Simulation summary

At the DFT-r2SCAN level, orthorhombic Hf2TiV3In2C2 (Fmmm, #69) shows an average distance from V to its 2 nearest neighbors of 2.021 Å.